{"compound": "ScNi3PtAu", "space_group": "R3m, No. 160", "method": "PBEsol", "remark": "doubtful: the cell and its end members may not have kept one structure", "enthalpy of mixing ΔH_mix from the F-43m end members ScNi4Au and ScPt4Au [meV per atom]": -41.99}